{"formula": "MnFeCo3Ni3", "sg": "P-4m2", "case": "+2% biaxial strain in the (001) plane, other dimensions held", "xc": "MEAM (force field)", "E(ε) − E(0) [meV/atom]": 11.02, "average in-plane stress (tensile positive) [GPa]": 7.462}
{"formula": "CdV2P4O14", "sg": "P-1", "xc": "PBE+U", "ΔHf [eV/atom]": -2.61}